First-principles data

PET-OMAD-S (machine-learned potential) predicts that full-Heusler AuBa2Sb has a polycrystalline shear modulus in the Voigt-Reuss-Hill approximation of 17.07 GPa, an aggregate Young's modulus Y (VRH) of 44.05 GPa, a C11 of 66.99 GPa, a C12 of 18.94 GPa, a C44 of 13.55 GPa and a VRH Poisson's ratio of 0.290. DFT-PBEsol gives Zn3Cd4S6Se (R3m) (+1% (0001) biaxial strain, out-of-plane dimension fixed) a computed band gap of 0.66 eV. MGGAC gives ZnMnSi (I4/mmm) a DOS near EF (about ±0.2 eV) of 0.475 states/eV per atom, a DOS spin polarization near EF of -48.00 % and a maximum local spin moment of 0.960 μB. DFT-r2SCAN gives Al2Ga3N2As3 (R3m) (lattice parameters set to Ga3Al2N2P3 values) a lowest zone-center optical phonon frequency (negative if imaginary) of 43.00 1/cm. DFT-r2SCAN predicts that RhRu6Ti (Fm-3m) has a D_calc of 11.43 g cm⁻³, an average nearest-neighbor distance of 2.689 Å, a cell parameter a of 7.606 Å and a ⟨dNN⟩ (Ru site, 12-fold coordination) of 2.689 Å. DFT-PBEsol gives D022 TaNi3 (I4/mmm) a phonon contribution to the basal-plane electrical resistivity at 300 K of 8.471 micro-ohm cm, a phonon contribution to the c-axis resistivity at 300 K of 12.40 micro-ohm cm, a total EPC strength λ of 0.153 and a mean free path of electrons at 300 K of 14.73 nm. r2SCAN+SOC gives Ta2O5 (Pmmn) (-3% (001) biaxial strain, out-of-plane dimension fixed) an E_strained − E_unstrained of 46.09 meV/atom and an average in-plane stress (tensile positive) of -18.44 GPa. DFT (LDA) predicts that NiLaSb2 (P4/nmm) ((110) plane strained biaxially by +1%) has a DOS near EF (about ±0.2 eV) of 0.653 states/eV per atom.